Computed values

Formula, Space group, Method, Result
GaTi4N3, P63/mmc, r2SCAN+DMFT at 600 K with no U on the anions, "optical spectral weight ratio SW_DMFT/SW_band (0.5 eV cutoff) 112 %; light transmittance τ_v (metal film, thickness 10 nm, DMFT) 31 %; DMFT solar absorptance of a flat surface 38.3 %; DMFT absorption coefficient at 5000 nm 20.4 per μm; DMFT-calculated reflectivity R at λ = 5000 nm 78 %; PM-phase bandgap E_g in the DMFT calculation of optical spectra 0.0 eV"
Ti3CO2, "Fddd, no. 70", r2SCAN+DMFT at 600 K with no U on the anions, "optical spectral weight ratio SW_DMFT/SW_band (0.5 eV cutoff) 96 %; light transmittance τ_v (metal film, thickness 10 nm, DMFT) 44 %; DMFT solar absorptance of a flat surface 35.5 %; DMFT absorption coefficient at 5000 nm 33.3 per μm; DMFT-calculated reflectivity R at λ = 5000 nm 88 %; PM-phase bandgap E_g in the DMFT calculation of optical spectra 0.0 eV"
Ti2ON, "P4/mmm, no. 123", r2SCAN+DMFT at 600 K with no U on the anions, "optical spectral weight ratio SW_DMFT/SW_band (0.5 eV cutoff) 83 %; light transmittance τ_v (10 nm film, DMFT) 59 %; DMFT-calculated solar-weighted absorptance of the optically smooth metal 19 %; DMFT absorption coefficient at 633 nm 69.6 per μm; DMFT-calculated reflectivity R at λ = 633 nm 85 %; PM-phase bandgap E_g in the DMFT calculation of optical spectra 0.0 eV"
Ti3ON3, I-43m, r2SCAN+DMFT at 600 K with no U on the anions, "optical spectral weight ratio SW_DMFT/SW_band (0.5 eV cutoff) 96 %; light transmittance τ_v (metal film, thickness 10 nm, DMFT) 70 %; DMFT solar absorptance of a flat surface 67.7 %; DMFT absorption coefficient at 5000 nm 16.3 per μm; DMFT-calculated reflectivity R at λ = 5000 nm 76 %; PM-phase bandgap E_g in the DMFT calculation of optical spectra 0.0 eV"
NbMgN2, "R-3m, no. 166", r2SCAN+DMFT at 600 K with no U on the anions, "optical spectral weight ratio SW_DMFT/SW_band (0.5 eV cutoff) 94 %; light transmittance τ_v (10 nm film, DMFT) 69.2 %; DMFT-calculated solar-weighted absorptance of the optically smooth metal 55 %; DMFT absorption coefficient at 633 nm 9.2 per μm; DMFT-calculated reflectivity R at λ = 633 nm 14 %; PM-phase bandgap E_g in the DMFT calculation of optical spectra 0.0 eV"
Ti8GaN4, "I4/m, no. 87", r2SCAN+DMFT at 600 K with no U on the anions, "optical spectral weight ratio SW_DMFT/SW_band (0.5 eV cutoff) 97 %; light transmittance τ_v (metal film, thickness 10 nm, DMFT) 26 %; DMFT solar absorptance of a flat surface 44.7 %; DMFT absorption coefficient at 5000 nm 24.9 per μm; DMFT-calculated reflectivity R at λ = 5000 nm 82 %; PM-phase bandgap E_g in the DMFT calculation of optical spectra 0.0 eV"